[r2SCAN+rVV10] α-cristobalite SiO2(101) surface with 4.9 single silanol groups per nm², band of the Hf-C stretch of CH3 bonded to Hf (mixed with the Hf-O stretch of O bonded to C and Hf; one mode per cell) at the reacting site after the step O-H* + Hf(MeCp)2Me(OMe) → O-Hf(MeCp)Me(OMe)* + MeCpH, slab model with a cell area of 1.6 nm² (remark: such values missed their lab check in r2SCAN+rVV10; the product may have lower forms): harmonic vibrational wavenumber ν̃ = 487 1/cm
[r2SCAN meta-GGA] cubic BAs (F-43m), Ni_B, lowest-energy configuration for each charge state (remark: not checked against measurements): (0/-) charge transition level above the VBM = 0.56 eV, pressure coefficient of the (0/-1) transition level relative to the valence band maximum = 0 meV/GPa, shift per unit pressure of the (0/-1) trap depth measured from the conduction band edge, E_C − E_T = -7 meV/GPa